RPBE run on NdNi2Si2 (space group I4/mmm, tetragonal), (103) facet finished: DFT-RPBE N2 dissociation barrier starting from the gas-phase molecule = 1.41 eV, dissociation barrier of adsorbed N2 (RPBE) = 1.71 eV, transition-state energy ETS for dissociative adsorption of N2 with the RPBE functional = 1.41 eV, adsorption energy of intact N2 (RPBE) = -0.29 eV, final-state energy EFS for N2 dissociation (adjacent fragments, RPBE) = -0.24 eV
RPBE run on OsRh2Ir2 (space group C2/m, monoclinic), (112) facet (remark: on (112), nearest to Ir and Os) finished: DFT-RPBE N2 dissociation barrier starting from the gas-phase molecule = 1.84 eV, dissociation barrier of adsorbed N2 (RPBE) = 2.19 eV, transition-state energy ETS for dissociative adsorption of N2 with the RPBE functional = 1.84 eV, final-state energy EFS for N2 dissociation (adjacent fragments, RPBE) = -0.13 eV